When an O atom (bonded to 1 In and 2 Ga; to 1 In and 3 Ga without the defect; 3.28 Å from the defect) at interstitial H (charge -1; as a hydroxyl; nearest metals In at 2.5 Å, In at 2.7 Å, Ga at 2.9 Å, In at 3.0 Å and Ga at 3.0 Å) in amorphous InGaZnO4 of low density (5.53 g/cm³) is calculated with r2SCAN (remark: such values missed their lab check; a learned potential made the glass; it may ionize in a larger cell; metals trap two of the electrons, and in HSE06 such forms are almost never as stable as charge +1), the C_Q(¹⁷O) is 4.12 MHz and the asymmetry parameter η of the electric field gradient tensor is 0.84.